Calculated properties

| formula | space group | case | method | result |
|---|---|---|---|---|
| Ag2TeBr6 | R-3 | using the Ag2TeCl6 cell parameters | rVV10 | minimum optical phonon frequency ω_min at the Γ point (imaginary modes negative) 29.33 cm⁻¹ |
| LaSeF | P63/mmc | - | DFT (r2SCAN) | minimum optical phonon frequency ω_min at the Γ point (imaginary modes negative) 78.45 cm⁻¹; average κL at 300 K 5.342 W/(m·K); lattice thermal conductivity κ⊥ (normal to c) at 300 K 5.522 W/(m·K); phonon thermal conductivity along the c-axis at 300 K 4.981 W/(m·K); lattice thermal conductivity (κxx + κyy + κzz)/3 at 300 K with one isotope per element 5.470 W/(m·K) |
| LiSi2P3 | Imm2 | under +2.25% shear between [001] and [100] | DFT (r2SCAN) | minimum optical phonon frequency ω_min at the Γ point (imaginary modes negative) 100.6 cm⁻¹ |
| Ni3Zn3Ge | R-3m | - | DFT (PBEsol) | minimum optical phonon frequency ω_min at the Γ point (imaginary modes negative) 82.64 cm⁻¹; e-ph resistivity at 300 K (I ∥ ab) 17.70 μΩ-cm; phonon-limited resistivity along the c axis at 300 K 16.02 μΩ-cm; total EPC strength λ 0.382; electronic mean free path ℓ at 300 K 6.272 nm |
| Y2BiO2 | I4/mmm | (100) in-plane biaxial strain of +2.4% | hybrid DFT (HSE06) | minimum optical phonon frequency ω_min at the Γ point (imaginary modes negative) 49.95 cm⁻¹ |
| tetradymite-type Sb2SeTe2 | - | pressurized to 1 GPa | r2SCAN+D3(BJ) | minimum optical phonon frequency ω_min at the Γ point (imaginary modes negative) 47.11 cm⁻¹ |
| WMnFeAl | F-43m | (001) in-plane biaxial strain of -1% | DFT (r2SCAN) | minimum optical phonon frequency ω_min at the Γ point (imaginary modes negative) 194.9 cm⁻¹ |
| barium silicofluoride | Fm-3m | (001) in-plane biaxial strain of +4.5% | r2SCAN+D3(BJ) | minimum optical phonon frequency ω_min at the Γ point (imaginary modes negative) 38.16 cm⁻¹; orientationally averaged electronic relative permittivity εr,∞ 1.703; polarization-averaged long-wavelength refractive index 1.305; birefringence n∥ − n⊥ relative to the optic axis 0.010 |
| CuAlSnS4 | I-4 | - | hybrid DFT (HSE06) | minimum optical phonon frequency ω_min at the Γ point (imaginary modes negative) 87.76 cm⁻¹ |
| B2NP | P-4m2 | at 8 GPa | DFT (PBEsol) | minimum optical phonon frequency ω_min at the Γ point (imaginary modes negative) 396.6 cm⁻¹ |
| indium orthoniobate | Cmcm | - | DFT (PBEsol) | minimum optical phonon frequency ω_min at the Γ point (imaginary modes negative) 104.5 cm⁻¹; orientationally averaged electronic relative permittivity εr,∞ 3.904; polarization-averaged long-wavelength refractive index 1.976 |
| RePt2 | Cmcm | - | hybrid DFT (HSE06) | minimum optical phonon frequency ω_min at the Γ point (imaginary modes negative) 98.32 cm⁻¹ |
| La2YO3 | P-3m1 | (0001) in-plane biaxial strain of -1.2% | DFT (PBEsol) | minimum optical phonon frequency ω_min at the Γ point (imaginary modes negative) 105.3 cm⁻¹ |
| Al3AsSb2 | I-4m2 | under uniaxial strain of -1.5% in the [001] direction | DFT (PBEsol) | minimum optical phonon frequency ω_min at the Γ point (imaginary modes negative) 58.25 cm⁻¹; average κL at 300 K 27.49 W/(m·K); lattice thermal conductivity κ⊥ (normal to c) at 300 K 30.39 W/(m·K); lattice thermal conductivity (κxx + κyy + κzz)/3 at 300 K with one isotope per element 27.96 W/(m·K) |
| Mg2AlGeP | P21/m | - | DFT (PBEsol) | minimum optical phonon frequency ω_min at the Γ point (imaginary modes negative) 80.85 cm⁻¹ |
| Rb2LuSbTe4 | P2/m | - | PET-MAD-S 1.6 (machine-learned potential) | minimum optical phonon frequency ω_min at the Γ point (imaginary modes negative) 42.64 cm⁻¹ |